Tm3Cu4Si4 (Immm), (017) surface by DFT-r2SCAN (remark: on (017), nearest to Cu) → r2SCAN dissociative adsorption energy of NH3 (adjacent fragments) -2.32 eV
LuMn2Si2(001) surface (No. 139) by DFT-r2SCAN (remark: on the Lu side of (001), nearest to Lu) → r2SCAN dissociative adsorption energy of NH3 (adjacent fragments) -1.66 eV